First-principles data

With HSE06 hybrid DFT, we obtain for Cu8Ga7IrO16 [P1] a calculated lowest direct bandgap of 0.74 eV. Calculations on CsCl-type AgZn with revTPSS yield a net spin moment of 0.00 Bohr magnetons per atom. Calculations on Ni3RhSc4 [Pmmm] with r2SCAN meta-GGA yield a ΔH_f of -0.61 eV atom⁻¹. Calculations on AlPO4 [P21] with HSE06 hybrid DFT yield a calculated lowest direct bandgap of 7.44 eV. Calculations on AgScSeS [R3m] with r2SCAN+rVV10 yield a B_0 of 72 GPa. With HSE06 hybrid DFT, we obtain for Sr2CaI6 [P42/mnm] a ΔH_f of -1.84 eV atom⁻¹. With r2SCAN+U, we obtain for NiO10Te2V2 [P-1] a crystallographic density D_x of 5.35 g/cm3 and a decomposition energy (negative if stable) of -9 meV per atom. With r2SCANh, we obtain for Ba8HfO48Pt7Te8 [P312] a ΔH_f of -1.68 eV atom⁻¹.